Within PBE0@PBE, the (111) face of vacancy-ordered double perovskite caesium hexachloroplumbate(IV) (space group Fm-3m) (12.5 Å thin film) is found to have a theoretical minimum direct energy gap of 3.409 eV.